Computed values

With GGA-PBEsol, we obtain for the (110) Ti<sub>2</sub>NbZn<sub>3</sub> surface (P4/mmm, tetragonal) (t<sub>film</sub> = 4.0 Å) an electronic DOS in a window of about ±0.2 eV centered on the Fermi energy of 1.729 states/eV per atom.
Calculations on the (100) CrCo<sub>3</sub> surface (I4/mmm, tetragonal) (t<sub>film</sub> = 5.2 Å) with GGA-PBEsol (remark: doubtful) yield a ⟨d<sub>NN</sub>⟩ of 2.400 Å, a film thickness t from the outermost nuclear positions of 3.453 Å and a minimum atomic pair distance r<sub>min</sub> of 2.388 Å.
Calculations on Nb<sub>2</sub>Rh<sub>3</sub>Zn (P4/mmm, tetragonal) with HSE06 yield an electronic DOS in a window of about ±0.2 eV centered on the Fermi energy of 0.635 states/eV per atom.
With r²SCAN, we obtain for neutral interstitial nitrogen (N<sub>i</sub>) in Hf<sub>2</sub>Zr<sub>3</sub>C<sub>2</sub>N<sub>3</sub> (Cm, monoclinic) (30-atom cell, μ<sub>i</sub> = μ<sub>i</sub>(pure element)) a formation energy E<sub>f</sub> of 2.21 eV.
Calculations on substitutional indium on the zinc site (In<sub>Zn</sub>) in UNi<sub>4</sub>Zn (F-43m, cubic) (1-in-4 replacement) with HSE06 yield an electronic DOS in a window of about ±0.4 eV centered on the Fermi energy of 0.685 states/eV per atom.
With GGA-PBEsol, we obtain for a (110) thin film of HfIrSn (≈9-Å-thick layer) a WF of 4.14 eV.
With LDA, we obtain for the (0001) Ca<sub>2</sub>Y<sub>2</sub>Au<sub>3</sub> surface (R-3m, rhombohedral) (t<sub>film</sub> = 16.3 Å) an electronic DOS in a window of about ±0.2 eV centered on the Fermi energy of 0.780 states/eV per atom.
Calculations on a (10-10) film of CaAg2In (about 8 Å thick (on the ordered crystal's own axes)) with HISS yield a WF of 3.37 eV.
With r2SCAN+rVV10, we obtain for the (100) WPtCu surface (P4/nmm, tetragonal) (t<sub>film</sub> = 6.9 Å) a surface formation energy of 3.03 J/m^2.
With GGA-PBEsol, we obtain for a neutral vacancy on the magnesium sublattice (V<sub>Mg</sub>) (site 4 of 5) in Mg<sub>15</sub>Bi (P-6m2, hexagonal) (32-atom supercell, Bi-rich conditions) a formation energy E<sub>f</sub> of 0.59 eV.
Calculations on Ge<sub>7</sub>C (P-43m, cubic) with r²SCAN yield a density ρ of 5.462 g/cm3, a ⟨d<sub>NN</sub>⟩ of 2.232 Å, an a of 5.409 Å, an average distance d<sub>avg</sub> from C to the 4 nearest atoms of 2.116 Å and an average distance d<sub>avg</sub> from Ge to the 4 nearest atoms of 2.382 Å.
Calculations on LaNpAu4Ge4 (Cmmm) with PBEsol+D3(BJ)-ATM yield an electronic DOS in a window of about ±0.4 eV centered on the Fermi energy of 1.664 states/eV per atom and a highest zone-center phonon frequency of the computed cell of 303.9 cm-1.
With r²SCAN, we obtain for Ba<sub>3</sub>Ni<sub>2</sub>O<sub>6</sub> (I4/mmm, tetragonal) a cell volume per atom of 14.9 A^3/atom.
Calculations on the (11-20) SrCaNI surface (R-3m, rhombohedral) (t<sub>film</sub> = 5.8 Å) with HISS (remark: doubtful: it includes the strain energy of another functional's geometry) yield a surface formation energy of 0.66 J/m^2.
With r2SCAN+D3(BJ)-ATM, we obtain for the (010) Nb<sub>11</sub>Mo surface (Cmmm, orthorhombic) (t<sub>film</sub> = 6.9 Å) a surface formation energy of 2.54 J/m^2.
With PET-OMAD-S (machine-learned potential), we obtain for Cd2SnSe2S2 (P1) a formation energy of -0.48 eV per atom.
Calculations on Mg3Zr4 (P63/m) with rev-vdW-DF2 (remark: doubtful: it includes the strain energy of another functional's geometry) yield a formation energy of 0.03 eV per atom.
With BLYP, we obtain for substitutional germanium on the aluminum site (Ge<sub>Al</sub>) (next to 3 P and 1 Sb) in Al<sub>5</sub>PAsSb<sub>3</sub> (R3m, rhombohedral) (1-in-20 replacement) (remark: doubtful: it includes the strain energy of another functional's geometry) a substitution energy E<sub>sub</sub> of 1.69 eV.
Calculations on a neutral vacancy on the gold sublattice (V<sub>Au</sub>) in Pd<sub>5</sub>AuIn<sub>3</sub> (P6<sub>3</sub>/mcm, hexagonal) (36 atoms per supercell) with r²SCAN yield an electronic DOS in a window of about ±0.4 eV centered on the Fermi energy of 0.337 states/eV per atom.
With r2SCAN+rVV10, we obtain for Pd<sub>3</sub>Ag (Cmmm, orthorhombic) an electronic DOS in a window of about ±0.4 eV centered on the Fermi energy of 1.029 states/eV per atom.
Calculations on Hf<sub>2</sub>Zr<sub>3</sub>CrN<sub>6</sub> (P-3m1, trigonal) with PBEsol+DMFT yield a largest long-lived d-shell local moment in the paramagnetic state of 2.269 μB and a max. instantaneous d moment of 2.654 μB.
With HSE06, we obtain for HfZr5NbN7 (R3m) an electronic DOS in a window of about ±0.4 eV centered on the Fermi energy of 0.283 states/eV per atom.
Calculations on substitutional phosphorus on the sulfur site (P<sub>S</sub>) (site 2 of 3) in Zn<sub>6</sub>S<sub>3</sub>Se<sub>2</sub>Te (Cm, monoclinic) (1-in-9 replacement) with r²SCAN yield a theoretical largest energy gap near the Fermi level of 1.742 eV and a theoretical electronic gap between occupied and empty levels of 0.000 eV.
Calculations on substitutional arsenic on the silicon site (As<sub>Si</sub>) (4-fold site) in SrRuSi<sub>3</sub> (I4mm, tetragonal) (1-in-27 replacement) with AM05 (remark: doubtful: it includes the strain energy of another functional's geometry) yield a substitution energy E<sub>sub</sub> of -0.10 eV.
With rVV10, we obtain for TaS<sub>2</sub> (R-3m, rhombohedral) an a of 3.405 Å and a c of 36.20 Å. Experimentally, TaS2 (R-3m) has a = 3.32 Å (γ, C19 type, X-ray diffraction).
Calculations on substitutional zinc on the copper site (Zn<sub>Cu</sub>) in Rh<sub>2</sub>CuAl (Fm-3m, cubic) (1-in-8 replacement) with GGA-PBEsol yield an electronic DOS in a window of about ±0.4 eV centered on the Fermi energy of 0.843 states/eV per atom.
With rev-vdW-DF2, we obtain for the (11-20) Rb<sub>2</sub>KRhCl<sub>6</sub> surface (P-3m1, trigonal) (t<sub>film</sub> = 10.5 Å) a surface formation energy of 0.23 J/m^2.
Calculations on substitutional selenium on the sulfur site (Se<sub>S</sub>) (4-fold site) in Sc<sub>3</sub>S<sub>4</sub> (P-1, triclinic) (1-in-16 replacement) with BEEF-vdW yield an electronic DOS in a window of about ±0.4 eV centered on the Fermi energy of 0.333 states/eV per atom.
Calculations on Y<sub>2</sub>ScN<sub>3</sub> (P-3m1, trigonal) with r2SCAN+SOC yield a theoretical largest energy gap near the Fermi level of 0.448 eV and a theoretical electronic gap between occupied and empty levels of 0.448 eV.
Calculations on substitutional bismuth on the germanium site (Bi<sub>Ge</sub>) (site 1 of 3) in La<sub>2</sub>Cu<sub>4</sub>Ge<sub>3</sub>As (P4mm, tetragonal) (1-in-9 replacement) with HSE06 yield a substitution energy E<sub>sub</sub> of 0.87 eV.
Calculations on Co8Ga7Ni (Cmmm) (middle pair) with r2SCAN+rVV10 yield an electronic DOS in a window of about ±0.4 eV centered on the Fermi energy of 0.666 states/eV per atom.
With r²SCAN, we obtain for the (100) Ag<sub>7</sub>Cu<sub>2</sub> surface (P-1, triclinic) (t<sub>film</sub> = 19.2 Å) (remark: doubtful: a label or description may not fit the structure that was computed) an electronic DOS in a window of about ±0.2 eV centered on the Fermi energy of 0.256 states/eV per atom.